Computed values

Crystal	Symmetry	Case	Method	Remark	Result
hafnium(IV) oxide	P21/c, monoclinic	monoclinic baddeleyite phase, a < b < c, β = 100°, [100] tension, all other stress components relaxed	DFT (PBEsol)	the same calculation in r2SCAN missed its lab check; the crystal gives way abruptly	ideal tensile strength (first peak of the true stress) 28.0 GPa
titanium disilicide	Fddd, orthorhombic	C54-type structure, setting with b < a < c, [010] tensile loading, remaining stresses relaxed to zero	DFT (PBEsol)	the same calculation in r2SCAN missed its lab check	ideal tensile strength (first peak of the true stress) 29.0 GPa
interstitial O at the Σ3 (111)[1-10] symmetric tilt grain boundary in bcc Mo	-	one O atom per 0.17 nm² of boundary, pulled along its normal at 0 K with the lateral lattice held, 30-site bicrystal 4.5 Å across at its narrowest with boundaries 14 Å apart	DFT (PBEsol)	not checked against measurements; usually a few % past an instability	ideal tensile strength (the highest normal stress) 24.4 GPa
aluminium	Fm-3m, cubic	stretched along [110], otherwise unconstrained	r2SCAN meta-GGA	this method missed its lab check	ideal tensile strength (first peak of the true stress) 6.28 GPa; ratio of the ideal strength to the Young's modulus 0.054